Ba2CaSnTe4 (space group P2/m, #10)
functional: HSE06 hybrid DFT
net magnetic moment μ: 0.0 μB/atom

Sc3Hg2N2 (space group R-3m)
functional: r2SCAN+rVV10
net magnetic moment μ: 0.0 μB/atom

Pt2Cu3 (space group R-3m, #166)
functional: r2SCAN meta-GGA
net magnetic moment μ: 0.0 μB/atom

Co15Ni2Pb (space group Cmcm, #63)
functional: r2SCAN meta-GGA
remark: the magnetic order is undecided
net magnetic moment μ: 1.6 μB/atom